Calculated properties

We ran r2SCAN on Bi2 Nd5 Ni1 [Pbam] and found that its bulk modulus K is 52 GPa.

When Ni2Al5Se2 [R-3m] is calculated with r2SCAN, the bulk modulus K is 41 GPa.

When Ag3 Al5 S9 [P2_1] is calculated with r2SCAN+rVV10, the bulk modulus K is 53 GPa.

We ran r2SCAN on Cd1 Mg1 Se4 Zn2 [I-4] and found that its bulk modulus K is 57 GPa.